Calculated properties

* Cd$_3$Zn$_2$HgO$_6$ [C2/m]: MACE-MPA-0 (machine-learned potential) formation energy from the elements -1.05 eV atom⁻¹
* SrCu2O3 [Cmmm], Ag substituting for Cu, 1 in 12: r²SCAN+SOC D(E) averaged from about 0.4 eV below to about 0.4 eV above E$_F$ 0.303 states/eV per atom
* Ni$_2$InGa$_2$, (10$\bar{1}$0)-oriented slab, with a thickness of about 11 Å, orientation given in the ordered crystal's own axes: LDA workfunction 4.97 eV
* In4GaN5 [Imm2], (100) surface, 5.2 Å film: HSE06 electron affinity (EA) 4.27 eV
* Ba$_2$CoPtO$_6$ [Fm$\bar{3}$m]: PBEsol (remark: not the ground state) D(E) averaged from about 0.4 eV below to about 0.4 eV above E$_F$ 0.621 states/eV per atom, spin polarisation in the vicinity of the Fermi level -66.35 %, highest spin moment of any atom 2.770 μ_B
* Co$_3$Cu [R$\bar{3}$m]: MACE-MPA-0 (machine-learned potential) lowest Γ-point phonon frequency excluding acoustic modes (imaginary reported as negative) 93.56 1/cm
* TiTaW$_2$ [F$\bar{4}$3m]: r²SCAN+SOC volume per atom 16.4 Å³/atom
* BaCaBiBr [R$\bar{3}$m], neutral Br vacancy, supercell size: 32 atoms: r2SCAN mean radial shift ⟨Δr⟩ of the defect's first neighbours (negative if inward) 0.058 Å, max. displacement of host atoms 0.172 Å
* PtAu$_2$(11$\bar{2}$0) [P$\bar{3}$m1], film thickness 7.1 Å: r2SCAN mean nearest-neighbor separation 2.738 Å, film thickness t from the outermost nuclear positions 5.731 Å, minimum interatomic distance 2.589 Å
* SrNi$_2$Si$_2$N [I4/mmm], Ba at the Sr position, 1/5 substitution: r²SCAN+SOC (remark: doubtful: it includes the strain energy of another functional's geometry) ΔE$_{sub}$ 0.54 eV
* Hf4AuC2P [P-6m2]: HSE06 calculated VBM–CBM gap 0.00 eV
* Hf$_2$Nb$_2$VC$_5$ [R$\bar{3}$m], neutral vanadium vacancy, supercell size: 40 atoms: HSE06 D(E) averaged from about 0.4 eV below to about 0.4 eV above E$_F$ 0.209 states/eV per atom
* La$_3$ZnAl$_3$Si$_2$(10$\bar{1}$0) [P$\bar{6}$2m], film thickness 6.2 Å: PBEsol E$_{surf}$ 1.15 J m-2
* LiLa2RuO6 [P21/c], neutral O interstitial, 40-atom cell: r²SCAN+rVV10 (remark: not the ground state) total spin moment m$_s$ of the cell 12 μ_B, highest spin moment of any atom 1.710 μ_B
* Y$_5$Ga$_3$ [C2/m], neutral Y vacancy (site 4 of 4), supercell size: 32 atoms, chemical potential limit: Y-rich: PBEsol formation energy E$_f$ 2.74 eV
* Rb$_3$MgH$_5$ [I4/mcm], Sb at the Mg position, 1/4 substitution: PBEsol total spin moment m$_s$ of the cell 1 μ_B, highest spin moment of any atom 0.204 μ_B
* ScCuIn [P63/mmc]: PET-OMat-S (machine-learned potential) formation energy from the elements -0.33 eV atom⁻¹
* scandium antimonide (ScSb) [P6$_3$/mmc], (11$\bar{2}$0) face, film thickness 10.2 Å: r²SCAN+SOC (remark: doubtful) D(E) averaged from about 0.2 eV below to about 0.2 eV above E$_F$ 0.251 states/eV per atom
* Pt$_7$Ni [Fm$\bar{3}$m], neutral interstitial B, 32 atoms per supercell, pure elements as reference: TM (remark: doubtful: it includes the strain energy of another functional's geometry) formation energy E$_f$ -0.02 eV
* Sc5In2Al [I4/mmm]: r²SCAN+D3(BJ)-ATM D(E) averaged from about 0.2 eV below to about 0.2 eV above E$_F$ 1.088 states/eV per atom
* SrN$_6$ [Fddd], O at the N position (3-fold site), 1/36 substitution: r2SCAN unit-cell parameter a 6.101 Å, cell parameter along the b axis 11.55 Å, unit cell dimension c 11.80 Å, average distance from the dopant site to its nearest neighbor 1.315 Å, lattice volume change on a per-atom basis -0.339 %
* yttrium disulfide (YS$_2$) [P$\bar{1}$]: r²SCAN+D3(BJ)-ATM volume per atom 22.7 Å³/atom
* KNa$_2$Sb(110) [Fm$\bar{3}$m], film thickness 8.2 Å: vdW-DF-cx electron affinity (EA) 2.49 eV [observed: KNa2Sb (Fm-3m): electron affinity = 1 eV]
* Na2CdSiSe4 [I-4], (100) surface, 10.0 Å film: HSE06 valence band maximum below the vacuum level 6.08 eV
* Pd$_8$ZnIn$_2$(110) [C2/m], film thickness 11.7 Å: TM (remark: doubtful: it includes the strain energy of another functional's geometry) E$_{surf}$ 1.94 J m-2
* Au2Cu3 [I4/mmm], (110) surface, 8.6 Å film: r2SCAN workfunction 4.90 eV
* TiNbGe$_2$Si$_2$(100) [C2], film thickness 8.5 Å: MACE-MPA-0 (machine-learned potential) E$_{surf}$ 1.66 J m-2
* NbPt3 [I4/mmm], Pd substituting for Pt (site 1 of 2), 16.7% Pd: r2SCAN unit-cell parameter a 3.939 Å, unit cell dimension c 8.020 Å, average distance from the dopant site to its 12 nearest neighbors 2.801 Å, lattice volume change on a per-atom basis -0.507 %
* NaLi$_2$MoO$_3$F$_3$ [R3]: HSE06 (remark: doubtful) hole eff. mass (directional harmonic avg.) 4.353 m₀
* YInSe$_3$ [P2$_1$/m]: SevenNet-0 (machine-learned potential) volume per atom 32.2 Å³/atom
* Y2Pt6P [R-3m], (0001) surface, 11.3 Å film: HSE06 D(E) averaged from about 0.2 eV below to about 0.2 eV above E$_F$ 0.161 states/eV per atom
* ordered PbS$_{0.6}$Se$_{0.4}$(110) [I4/mmm], film thickness 9.0 Å: r2SCAN calculated smallest direct gap 1.163 eV